Computed values

Li₅FBr₄ [I4/mmm] | DFT (PBEsol) | formation energy per atom -1.78 eV per atom